DFT results

Compound & Space group & Functional & R at λ = 450 nm [%] & R at λ = 550 nm [%] & R at λ = 633 nm [%] & R at λ = 650 nm [%] \\
\hline
CoSi4 & P3121 & r2SCAN & 57 & 55 & 55 & 55 \\